## PbThV2O8 in I-4m2
DFT-r2SCAN results
ΔE(VB1–VB2): 1.10 eV

## high-pressure orthorhombic WO2
r2SCAN+U results
CBM effective mass: 2.70 m_0

## CaTiGeO5 in C2/c
DFT-r2SCAN results
mean atoms-in-molecules (AIM) charge on Ca: 1.65 e
mean atoms-in-molecules (AIM) charge on Ti: 2.39 e
mean atoms-in-molecules (AIM) charge on Ge: 2.46 e
mean atoms-in-molecules (AIM) charge on O: -1.30 e

## La5YBi6 in C2/m
r2SCAN+rVV10 results
calculated band gap with SOC: 0.00 eV

## Ta4MoS10 in Cm
r2SCAN+rVV10 results
formation energy: -1.17 eV atom⁻¹

## ZrN2I4 in P-1
r2SCAN+rVV10 results
calculated band gap: 0.63 eV

## Ca2Y3Pt2 in C2/m
DFT-r2SCAN results
ħω_p: 2.09 eV
root-mean-square Fermi velocity: 2.83 ×10⁵ m/s
electrical resistivity times electron MFP: 34.5 ×10⁻¹⁶ Ω m²
minimum plasma frequency: 1.58 eV
ωp,max: 2.61 eV
resistivity–mean free path product along the best axis: 23.9 ×10⁻¹⁶ Ω m²

## GaPOSe3 in P1
DFT-r2SCAN results
ratio of bulk modulus to shear modulus: 1.43
vl: 3.41 km s⁻¹
transverse wave speed cT: 2.05 km s⁻¹
average acoustic velocity: 2.27 km s⁻¹
θD: 233 K
minimal lattice thermal conductivity (k_min): 0.50 W/mK

## Na2Cr2O7·2H2O in P21
r2SCAN shifted to the HSE06 gap results
refractive index at 589 nm approximately along c*: 1.85
n(589 nm) at 3° from the a axis: 1.89
nb(589 nm): 1.94
observed: refractive index 1.6994 (at 589 nm, anisotropic crystal)

## MgZrP2 in R-3m
DFT-r2SCAN results
absolute value of the nuclear quadrupole coupling constant of zirconium: 5.03 MHz
highest NQR transition frequency for Zr: 1.51 MHz
zz component of the P electric-field-gradient tensor in its principal axis system: -0.27 ×10²¹ V/m²
P-site field-gradient asymmetry parameter: 0.00

## KGdThTe6 in Amm2
r2SCAN+rVV10 shifted to the HSE06 gap results
refractive index along the a axis at 589 nm: 3.94
nb(589 nm): 2.98
refractive index at 589 nm for light polarized along c: 2.90

## Y4GaSnO in Cmcm
DFT-r2SCAN results
average atomic basin volume of yttrium from Bader analysis: 17.9 Å3
average atomic basin volume of gallium from Bader analysis: 39.8 Å3
average atomic basin volume of tin from Bader analysis: 44.5 Å3
average atomic basin volume of oxygen from Bader analysis: 13.2 Å3